First-principles data

Q: What does PBEsol on HSE06 geometries give for a vanadium substitutional on Mg in cubic MgO (Fm-3m) (q = +1, S = 1, ~D4h symmetry)?
A: The total spin-up minus spin-down population of the Mg atoms is 0.03 electrons, the total spin-up minus spin-down population of the O atoms is 0.18 electrons and the total spin-up minus spin-down population of the V atoms is 1.79 electrons.